Simulation summary

Compound  Space group  System  Method  Remark  Result
AuCaF<sub>4</sub>  #140  neutral Ca antisite on the Au site, periodic cell with 24 atoms  MVS  doubtful: the average over energy may be far from the value at the Fermi level itself, and can even change the other way  electronic DOS in a window of about ±0.4 eV centered on the Fermi energy 0.334 states/eV per atom
PdTi<sub>2</sub>Hf<sub>4</sub>Sb  #6  -  HISS  -  electronic DOS in a window of about ±0.4 eV centered on the Fermi energy 0.639 states/eV per atom; ΔE<sub>mix</sub> vs. Pm-3 Ti<sub>6</sub>PdSb and Pm-3 Hf<sub>6</sub>PdSb 23.96 meV per atom
Al<sub>5</sub>AgCoRu<sub>3</sub>  #8  neutral vacant Ru site (next to 1 Ag, 7 Al, 2 Co and 4 Ru), periodic cell with 30 atoms  r2SCAN  -  electronic DOS in a window of about ±0.4 eV centered on the Fermi energy 0.405 states/eV per atom; spin polarisation in the vicinity of the Fermi level -20.17 %; total magnetization of the cell 7.595 μB; largest on-site spin moment 2.226 μB
AlFe<sub>8</sub>  #139  -  r2SCAN  -  electronic DOS in a window of about ±0.4 eV centered on the Fermi energy 0.697 states/eV per atom; spin polarisation in the vicinity of the Fermi level -49.06 %; largest on-site spin moment 2.730 μB
TiNbCN  P4mm  -  rSCAN  -  electronic DOS in a window of about ±0.4 eV centered on the Fermi energy 0.410 states/eV per atom
TiHf<sub>2</sub>Zr<sub>3</sub>Ge<sub>2</sub>P  #38  -  LDA  -  electronic DOS in a window of about ±0.4 eV centered on the Fermi energy 0.461 states/eV per atom
NiRu<sub>2</sub>Mo  #123  neutral vacant Ni site, periodic cell with 32 atoms  mBEEF  -  electronic DOS in a window of about ±0.4 eV centered on the Fermi energy 0.780 states/eV per atom
Sc<sub>3</sub>AsTe<sub>3</sub>  #11  Sb replacing As, site fraction 1/4  HSE06  -  electronic DOS in a window of about ±0.4 eV centered on the Fermi energy 0.090 states/eV per atom